First-principles data

phenanthrene (C₁₄H₁₀), external pressure of 2 GPa
functional: r2SCAN+D3(BJ)
remark: doubtful
electron band mass: 2.20 mₑ

In₂AuNi₃ (P6/mmm, hexagonal)
functional: r2SCAN
heat of formation: 0.0 eV/atom